At the ωB97X-D3(BJ) level, the reactant complex of the gas-phase ligand exchange CuCl + SiH(CH3)3 → CuH + SiCl(CH3)3 (singlet) shows a separation of the silicon and chlorine atoms between which the reaction forms a bond of 4.34 Å and a Mayer bond index of the Si-Cl bond that the reaction creates of 0.00. At the LAK on r²SCAN geometries level, a Ga atom (bonded to 4 O at 1.80 to 1.88 Å) in non-crystalline In–Ga–Zn oxide with [In]:[Ga]:[Zn] = 1:3:2 (defect-free quenched configuration #1) (remark: such values missed their lab check; a learned potential made the glass) shows a quadrupole interaction constant C_Q of the ⁷¹Ga nucleus of 23.0 MHz. According to harmonic transition-state theory on RPBE//rev-vdW-DF2, the loss of one Cl atom from adsorbed BHCl2 to the Rh(211) surface, leaving BHCl* and Cl* has a log10 of the forward rate coefficient in s⁻¹ at 200 °C of 11.3, a log10 of the forward rate coefficient in s⁻¹ at 300 °C of 11.6, a log10 of the forward rate coefficient in s⁻¹ at 400 °C of 11.8, a log10 of the reverse rate coefficient in s⁻¹ per surface site at 300 °C, for unit coverages of the reacting species of 3.9 and a log10 of the reaction probability per incident gas molecule at 300 °C of 0.0. At the DFT-PBEsol level, cubic LiRuGa2 (Fm-3m) (r2SCAN-relaxed structure) shows an average Fermi velocity of 7.71 ×10⁵ m/s.